Calculated properties

formula, case, functional, remark, Hf 4f7/2 XPS peak position on a binding-energy scale zeroed at the adsorbate-free surface's vacuum level and calibrated with one measured line [eV]
"hydroxylated monoclinic HfO2(-111) surface (2.3 terminal OH/nm², 2.3 bridging OH/nm²)", "surface Hf atom (bonded to 6 O, and to O of the adsorbate; 1.6 Å below the adsorbate-free surface's top heavy atom) beside the adsorbed product of the step O-H* + O-Hf(OH)3* → (O)2Hf(OH)2* + H2O (earlier: HfCl4 binds at O-H and loses Cl as HCl, then H2O replaces the grafted group's Cl with OH, releasing HCl (three times)), coverage 0.76 per nm²", r²SCAN ΔSCF on r²SCAN+rVV10 geometries, "its lab check passed, but had no case like this; its calibration, in a metal, may not carry over; the product may have lower forms; less sure for a transition metal in a compound", 21.63